DFT results

vdW-DF2 gives orthorhombic La4 Nb1 S1 Se2 in Fmmm (remark: doubtful: it includes the strain energy of another functional's geometry) a formation energy of -1.2 eV per atom.